First-principles data

## LaGaOSe<sub>2</sub> [Pca2<sub>1</sub>]
DFT-r2SCAN results
ΔE<sub>f</sub>: -2.1 eV atom⁻¹

## CaYAlO<sub>4</sub> (CALYO) [Cmcm]
DFT-r2SCAN results
modulus of rigidity: 115 GPa
Young's modulus E: 285 GPa

## Ho<sub>2</sub>Ni<sub>2</sub>Pb [Cmmm]
DFT-r2SCAN results
theoretical density: 10.73 g/cm3
energy above the convex hull of competing phases: -3 meV atom⁻¹
density of states at the Fermi level: 0.58 per eV per atom

## NdScSi [I4/mmm], (001) face
DFT-PBEsol results
work function φ: 2.5 eV

## BaRuO<sub>4</sub> [P2<sub>1</sub>/c]
DFT-r2SCAN results
modulus of rigidity: 18 GPa
Young's modulus E: 49 GPa

## W3Cr5 [Amm2]
DFT-r2SCAN results
cell volume per atom: 14 Å³/atom

## VCrB<sub>4</sub> [P6/mmm], (11-24) face
DFT-r2SCAN results
surface energy: 2.5 J/m²

## Co8Ga [I4/mmm], interstitial Cl
DFT-r2SCAN results
effective volume of one added chlorine atom: 21.2 Å3
difference in total cell magnetic moment (with minus without one interstitial Cl atom): -0.59 Bohr magnetons

## SrNiGe<sub>3</sub> [I4mm]
DFT-r2SCAN results
modulus of rigidity: 46 GPa
Young's modulus E: 116 GPa

## NaNd(SO4)2 [P-1]
DFT-r2SCAN results
theoretical density: 3.89 g/cm3
energy above the convex hull of competing phases: -29 meV atom⁻¹
expt.: density = 3.88 g/cm³ (X-ray density)

## Lu<sub>2</sub>GeTe [I4<sub>1</sub>/amd], (001) face
r2SCAN+rVV10 results
work function φ: 4.1 eV

## Sr<sub>16</sub>Mn<sub>7</sub>HfMo<sub>8</sub>O<sub>48</sub> [P-1]
r2SCAN+U results
modulus of rigidity: 64 GPa
Young's modulus E: 165 GPa

## Y2Ir2Si [C2/c], interstitial O
DFT-r2SCAN results
binding energy of a single interstitial O atom: 4.35 eV
effective volume of one added oxygen atom: 4.8 Å3
difference in total cell magnetic moment (with minus without one interstitial O atom): 0.00 Bohr magnetons

## Sc<sub>2</sub>SiAs [Cmcm], (101) face
DFT-r2SCAN results
surface energy: 0.9 J/m²

## LaSb3S6 [P21/m]
DFT-r2SCAN results
cell volume per atom: 27 Å³/atom

## Sc17GaIr6O36 [P1]
r2SCANh results
calculated band-gap energy (incl. SOC): 3.31 eV
theoretical density: 6.13 g/cm3
energy above the convex hull of competing phases: 58 meV atom⁻¹

## Au2TiAl [Fm-3m]
DFT-r2SCAN results
theoretical density: 11.81 g/cm3
energy above the convex hull of competing phases: 41 meV atom⁻¹
E<sub>coh</sub> per atom: 4.24 eV atom⁻¹
density of states at the Fermi level: 0.45 per eV per atom

## SrRh<sub>2</sub>Ga<sub>3</sub> [P6/mmm]
DFT-r2SCAN results
net spin moment: 0.0 μB per atom

## NpPd<sub>7</sub> [Fm-3m]
DFT-r2SCAN results
net spin moment: 0.0 μB per atom

## Cu<sub>3</sub>PSe<sub>3</sub>S [Cm]
an optimally tuned hybrid (PBE-based, with a spin-orbit correction) results
calculated band gap indirectness (E<sub>dir</sub> − E<sub>g</sub>) from the optimally tuned hybrid: 0.11 eV

## Ba<sub>2</sub>CoO<sub>4</sub> [Pnma]
HSE06 (on a learned potential's structures, which DFT didn't relax again where its forces were small, with any size correction from that potential's own relaxations, and in HSE06's lattice) results
remark: here with no correction for the supercell's size
HSE06 diffusion barrier for interstitial copper along the most favourable path: 0.561 eV

## Zn<sub>2</sub>SnS<sub>4</sub> [I-4]
DFT-r2SCAN results
electronic contribution to the dielectric constant from r2SCAN: 5.71

## La4Ga2O9 [P21/c]
DFT-HSE06 results
ΔE<sub>f</sub>: -3.1 eV atom⁻¹

## Hg<sub>3</sub>CdTe<sub>4</sub> [P-43m], (110) face
the study of adsorption in HSE06+D4 (starting from r2SCAN+rVV10's structures) results
remark: on one of two sides that nearly tie
E<sub>ads</sub>(S) from HSE06+D4: 0.68 eV
HSE06-D4 adsorption energy of O relative to that of S: 1.561 eV